Computed values

When the (11-20) face of hexagonal GaAuSc (P6<sub>3</sub>/mmc) (4.4 Å slab) is calculated with r2SCAN+SOC (remark: doubtful: it includes the strain energy of another functional's geometry), the specific surface energy is 1.4 J m⁻².

We ran DFT-r2SCAN on a slab model of the (010) surface of InTi<sub>4</sub> (~8 Å thick ({001} of the parent tetragonal lattice), outermost In replaced by Al) and found that its magnetic moment per atom is 0.6 Bohr magnetons per atom.

When tetragonal RhFeSe<sub>2</sub> (P-4m2) is calculated with DFT (LDA), the density of states within about 0.2 eV of the Fermi energy is 0.441 states/eV per atom and the mean Fermi velocity ⟨v<sub>F</sub>⟩ is 4.006 10⁵ m/s.

When W3MoSe2Te6 (P3m1) is calculated with r2SCAN+rVV10, the lattice parameter a is 3.480 Å and the cell parameter along the c axis is 28.00 Å.

When the neutral Sc<sub>Zn</sub> defect in cubic ZnPdCoSc (F-43m) (cell size N<sub>atoms</sub> = 32) is calculated with DFT-r2SCAN, the density of states within about 0.4 eV of the Fermi energy is 0.500 states/eV per atom.

We ran DFT-r2SCAN on the neutral B<sub>i</sub> defect in rhombohedral CoV<sub>3</sub>Hf<sub>2</sub> (R-3m) (cell size N<sub>atoms</sub> = 24) and found that its largest displacement of a host atom is 0.537 Å.

We ran BLYP on the (111) surface of Tl2ReCl6 (Fm-3m) (16.9 Å film) (remark: not the ground state) and found that its magnetic moment per atom is 0.3 Bohr magnetons per atom.

When triclinic NbTa<sub>2</sub>Hf<sub>3</sub>C<sub>6</sub> (P-1) is calculated with DFT-r2SCAN, the lattice parameter a is 3.211 Å, the unit-cell parameter b is 5.580 Å and the cell parameter along the c axis is 8.498 Å.